Formula, Space group, Case, experiment, Theory, Remark, Result
ZnGeO3, Cm, -, -, DFT-PBE, -, crystallographic density Dx 5.404 g cm⁻³; average nearest-neighbour interatomic distance 1.851 Å; a 12.69 Å; cell parameter along the b axis 3.011 Å; lattice constant c 6.180 Å; conventional unit cell angle β 104.6 degrees
cobalt ferrite, "Fd-3m, no. 227", -, -, PET-OMat-S (machine-learned potential), -, V/N 11.2 Å³/atom
TlRbSn₂I₆, "P4/mmm, no. 123", -, -, DFT-PBE, -, enthalpy of formation -0.80 eV atom⁻¹
Eu2Zr2Si3Sb5, P-4m2, -, -, PBE+U, -, enthalpy of formation -0.46 eV atom⁻¹
L12 Ni₃Mn, "Pm-3m, no. 221", -, a = 3.593 Å (L1_2), DFT-PBEsol, -, crystallographic density Dx 8.914 g cm⁻³; average nearest-neighbour interatomic distance 2.478 Å; a 3.504 Å; average Mn-site bond length (12 nearest neighbors) 2.478 Å
AuCr₂GaO₄, "C2/m, no. 12", -, -, DFT-PBEsol, not the ground state, enthalpy of formation -1.42 eV atom⁻¹
WMo3S4Se4, Cm, -, -, PBE+D3(BJ), doubtful, electron effective mass 0.55 m0
ordered VW₀.₅Mo₀.₅, "Fm-3m, no. 225", -, -, DFT-PBEsol, -, bulk modulus B 254 GPa
Ti₅HfCN₅, "Cm, no. 8", uniaxial strain ε = -0.5% along [100], -, BLYP, -, computed band gap 0.00 eV
GaInAsBi, P3m1, +2% biaxial strain in the (11-20) plane, -, PET-OMat-S (machine-learned potential), -, V/N 32.5 Å³/atom
ordered GaTe₀.₅Se₀.₂₅S₀.₂₅, "P3m1, no. 156", -, -, HSE06@PBE, -, computed band gap 0.87 eV
Cd₃HgZn₂Te₆, "P3m1, no. 156", pressure: 3 GPa, -, DFT-PBE, -, V/N 31.6 Å³/atom
lithium chromium titanium oxide, "Imma, no. 74", -, -, DFT (LDA), -, net magnetization 0.00 μB per atom
ordered Mn₃Si₀.₅Sn₀.₅C, "P4/mmm, no. 123", constrained to the Mn₆GaSnC₂ lattice, -, rSCAN, -, net magnetization 1.55 μB per atom
ordered MoS₀.₅Se₁.₅, -, atomically thin sheet, -, GFN1-xTB (tight binding), -, harmonic average of the effective mass of holes over crystal directions 1.961 m0
zinc metasilicate, "R32, no. 155", "-3% strain along [0001], no Poisson relaxation", -, DFT-PBEsol, -, electron effective mass 0.33 m0